Simulation summary

MgAl$_2$SnO$_6$ (P-3m1, No. 164); r2SCAN+D3(BJ); Hill shear modulus 64.93 GPa; E$_{Hill}$ 158.6 GPa; elastic modulus C$_{11}$ 328.1 GPa; elastic modulus C$_{12}$ 110.4 GPa; elastic modulus C$_{13}$ 49.36 GPa
Ce$_3$Co$_2$Zn$_2$ (C2/m, No. 12); PET-OMat-S (machine-learned potential); Hill shear modulus 17.48 GPa; E$_{Hill}$ 47.51 GPa; ν$_{VRH}$ 0.359; polycrystalline longitudinal sound velocity 3.228 km/s; transverse elastic wave velocity in the polycrystal 1.514 km/s; Debye temperature from elastic wave velocities 184.5 K
MnFe8Co3Pd4 (P4mm); MACE-MPA-0 (machine-learned potential); Hill shear modulus 60.49 GPa; E$_{Hill}$ 160.4 GPa; elastic modulus C$_{11}$ 234.9 GPa; elastic modulus C$_{12}$ 70.96 GPa; elastic modulus C$_{13}$ 146.8 GPa; elastic modulus C$_{33}$ 188.6 GPa
ScCr$_5$ (C2/m, No. 12), fixed ScMo$_5$ cell; MACE-MPA-0 (machine-learned potential); Hill shear modulus 23.50 GPa; E$_{Hill}$ 48.94 GPa; ν$_{VRH}$ 0.041; polycrystalline longitudinal sound velocity 3.088 km/s; transverse elastic wave velocity in the polycrystal 2.136 km/s; Debye temperature from elastic wave velocities 272.3 K